FO₂ScSn (P4mm) / r²SCAN / highest LO frequency of the IR-active modes: 653 cm-1